DFT results

At the r2SCAN+U level, RbNaCoO₃ (space group No. 15) (remark: without scattering by spins) shows a r2SCAN+U phonon thermal conductivity in the a direction at 300 K from Boltzmann transport theory of 3.30 W/mK, a lattice thermal conductivity along the b axis at 300 K (BTE, r2SCAN+U) of 2.41 W/mK, a lattice thermal conductivity along the c axis at 300 K (BTE, r2SCAN+U) of 6.08 W/mK, a largest principal value of the r2SCAN+U BTE lattice thermal conductivity tensor at 300 K of 6.37 W/mK and an average lattice thermal conductivity of the isotopically pure crystal at 300 K (BTE, r2SCAN+U) of 3.88 W/mK.
According to r2SCAN+U+rVV10, HfVCl6 (space group P-31c) (remark: without scattering by spins) has a r2SCAN+U phonon thermal conductivity in the a direction at 300 K from Boltzmann transport theory of 3.06 W/mK, a lattice thermal conductivity along the b axis at 300 K (BTE, r2SCAN+U) of 3.06 W/mK, a lattice thermal conductivity along the c axis at 300 K (BTE, r2SCAN+U) of 0.75 W/mK, an average lattice thermal conductivity of the isotopically pure crystal at 300 K (BTE, r2SCAN+U) of 2.31 W/mK and a lattice thermal conductivity along the most conductive direction at 300 K (dispersion-corrected r2SCAN+U) of 3.1 W/mK.